First-principles data

r2SCAN molecular dynamics gives the Ga recoil in hexagonal GaN (gallium nitride) (#186) (hexagonal wurtzite lattice, struck atom bound to 4 nitrogen atoms, cell of 192 atoms at 0 K, knocked in the [0.91 -0.22 -0.69 -1] direction, 48° from heading straight for a bonded atom, initial line of flight missing the nitrogen atom 4.5 Å ahead by 0.9 Å) (remark: not checked against measurements; from the kinematics of one head-on collision with a free atom) a threshold H ion energy for any lasting displacement damage of 505 eV, a threshold He ion energy for any lasting displacement damage of 138 eV, a threshold B ion energy for any lasting displacement damage of 61.1 eV, a threshold F ion energy for any lasting displacement damage of 42.2 eV, a threshold Ar ion energy for any lasting displacement damage of 30.7 eV and a threshold As ion energy for any lasting displacement damage of 28.4 eV.

r2SCAN molecular dynamics predicts that a recoiling S atom in WS2 (2H polytype, bonded to 3 W, 150-atom cell at 0 K, at r2SCAN+rVV10's lattice, kicked along [-1 0.04 0.96 0.42], 4° from pointing at a bonded neighbour, on a line that passes 0.2 Å from the W atom 2.4 Å ahead) (remark: not checked against measurements; from the kinematics of one head-on collision with a free atom) has a threshold H ion energy for any lasting displacement damage of 139 eV, a threshold He ion energy for any lasting displacement damage of 41.6 eV, a threshold B ion energy for any lasting displacement damage of 21.7 eV, a threshold F ion energy for any lasting displacement damage of 17.5 eV, a threshold Ar ion energy for any lasting displacement damage of 16.6 eV and a threshold As ion energy for any lasting displacement damage of 19.5 eV.